DFT results

At the LAK + defect scattering theory level, Si on Pd's site in Pd2Si (P-62m) (the 3g Pd site) (remark: not checked against measurements; the crystal distorts easily, so it may depend on the cell; may depend on the cell's size; may not be converged with the cell's size) shows a Tr(Δρ0)/(3c) (c → 0) of 28.9 μΩ cm per at.%. According to HSE06+rVV10 on r²SCAN+rVV10 geometries, single Cs atom on freestanding 1H-phase MoS₂ monolayer with both S atoms removed from each of two neighbouring columns (remark: not checked against measurements) has an energy barrier for passing through the monolayer from the landing site of 4.83 eV. According to r²SCAN on HSE06 geometries, the N-N pair (N_O–N_O) in α-Al₂O₃ (R-3c) (charge +2, spin 1, about C1 symmetry, nucleus: Al with 4 O at 1.74 to 2.08 Å and 2 N at 1.94 to 2.08 Å, 1.94 Å from the atom with the most spin) has a quadrupole coupling constant CQ(²⁷Al) of 6.66 MHz and a spin-up minus spin-down electron count in the atom's Voronoi cell of 0.040 electrons. According to HSE06, W substituting for Ga (W_Ga) in GaN (net spin 1 μB at charge +2 and 2 μB at charge +1) has a mass-weighted displacement ΔQ between charge states +2 and +1 of 1.31 amu^½ Å and a maximum displacement of any atom between the q = +2 and q = +1 geometries of 0.09 angstrom.